Na3PuV2S6 (C2/m, No. 12) | DFT-HSE06 | calculated least direct gap: 1.05 eV
YCrO4 (I41/a) | GW (G0W0 from HSE06) | calculated least direct gap: 2.76 eV | quasiparticle weight at valence top: 0.75 | quasiparticle weight at conduction bottom: 0.76
FeV2Se4 (Cm, No. 8) | DFT-HSE06 | calculated least direct gap: 0.79 eV
Ag2AlAsS4 (P1, No. 1) | DFT-HSE06 | calculated least direct gap: 2.75 eV | calculated band gap with spin-orbit coupling: 2.32 eV
Ba3BiZr2O9 (P-3m1, No. 164) | DFT-HSE06 | calculated least direct gap: 2.98 eV
CsTiPo2 (C2/c, No. 15) | r2SCAN+rVV10 | calculated least direct gap: 1.02 eV | calculated band gap with spin-orbit coupling: 0.93 eV
Na2In2SiS6 (Cc, No. 9) | DFT-HSE06 | calculated least direct gap: 3.46 eV | calculated band gap with spin-orbit coupling: 3.46 eV; vs experimental value: band gap = 3.27 eV (monoclinic)
Rb(H2Se)(SeH) (Cmc21) | DFT-HSE06 | calculated least direct gap: 4.09 eV | calculated band gap with spin-orbit coupling: 3.98 eV
SrCaSn (P-62m, No. 189) | DFT-HSE06 | calculated least direct gap: 0.31 eV | calculated band gap with spin-orbit coupling: 0.27 eV | calculated least direct gap with spin-orbit coupling: 0.27 eV
CsNO3 (Pmmn) | DFT-HSE06 | calculated least direct gap: 5.23 eV | calculated band gap with spin-orbit coupling: 5.23 eV
TlAg2AsO4 (I-42m) | DFT-r2SCAN | calculated least direct gap: 2.16 eV | calculated band gap with spin-orbit coupling: 1.89 eV
SrIrO3 (P-1) | DFT-HSE06 | calculated least direct gap: 0.74 eV